compound  space group  system  theory  remark  direct multiphonon capture cross-section at 300 K (hole capture at charge 0) [cm²]  direct multiphonon capture cross-section at 150 K (hole capture at charge 0) [cm²]  direct multiphonon capture cross-section at 450 K (hole capture at charge 0) [cm²]  direct multiphonon capture coefficient at 300 K (hole capture at charge 0) [cm³/s]  activation energy of the capture cross-section near 300 K (hole capture at charge 0) [eV]
monoclinic HfO2  P21/c  Ru on Hf's site, net spin 3 μB at charge +1 and 2 μB at charge 0  HSE06 + one-dimensional multiphonon theory  the host also self-traps holes; depends on where the coupling is taken; such values missed their lab check badly, and real capture can be far faster  2.2e-19  1.2e-19  5.3e-19  1.4e-12  0.05